Simulation summary

formula	system	theory	remark	result
formation of AsH3 and AlCl2(OH)(H2O) from H2O and AlCl2(AsH2)(H2O) in aqueous solution	undissociated molecules at 1 mol/L in pure water, no explicit solvent	ωB97M-V/C-PCM//B3LYP-D4	checked against only a few measurements	ΔG at 25 °C -84.1 kJ/mol
formation of Ge(OH)(SiH3)(OSiH3)2 and SiH4 from H2O and Ge(SiH3)2(OSiH3)2 in aqueous solution	undissociated molecules at 1 mol/L in pure water, no explicit solvent	DLPNO-CCSD(T)/CBS//B3LYP-D4 plus ωB97M-V/SMD solvation	checked against only a few measurements	ΔG at 25 °C -37.1 kJ/mol
aqueous reaction HF + H10Si5 (SMILES [SiH2]1[SiH2][SiH2][SiH2][SiH2]1) → SiH2F(SiH2SiH2SiH2SiH3)	undissociated molecules at 1 mol/L in pure water, no explicit solvent	ωB97M-V/SMD//B3LYP-D4	checked against only a few measurements; the continuum hydrates HF too weakly	ΔG at 25 °C -85.5 kJ/mol; electronic reaction energy -115.8 kJ/mol
the aqueous reaction H2O + H16O2Si10 (SMILES O[Si]1(O)[SiH]2[SiH2][SiH]3[SiH2][SiH]([SiH2]2)[SiH2][SiH]1[SiH2]3) → H18O3Si10 (SMILES O[Si](O)(O)[SiH]1[SiH2][SiH]2[SiH2][SiH2][SiH2][SiH]([SiH2]2)[SiH2]1)	undissociated molecules at 1 mol/L in pure water, no explicit solvent	LC-ωPBE-D3(BJ)/SMD//B3LYP-D4	checked against only a few measurements	ΔG at 25 °C -63.9 kJ/mol